First-principles data

Formula & System & Method & Remark & Zr 3d5/2 chemical shift referenced to the substrate's own Zr 3d5/2 line [eV] \\
\hline
bare monoclinic-phase ZrO2 (-111) substrate & surface Zr atom (bonded to 6 O, and to N of the adsorbate; 1.4 Å below the adsorbate-free surface's top heavy atom) beside intact adsorbed NF3, coverage 0.75 per nm² & PBEsol ΔSCF on r2SCAN+rVV10 geometries & its lab check passed, but had no case like this; at best metastable, as a reacted form is lower; less sure for a transition metal in a compound & 0.03 \\